At the MACE-MPA-0 (machine-learned potential) level, Pb2 S2 Se1 Zn1 [Cmc2$_{1}$] shows a formation enthalpy of -0.52 eV atom⁻¹.
At the r2SCAN level, Al4 As1 Sb3 [R3m] shows a formation enthalpy of -0.32 eV atom⁻¹.
According to MACE-MPA-0 (machine-learned potential), Mo1 Ru4 V5 [P4/mmm] has a formation enthalpy of -0.24 eV atom⁻¹.
At the PBEsol level, Ag1 Mo1 [Pmma] shows a formation enthalpy of 0.48 eV atom⁻¹.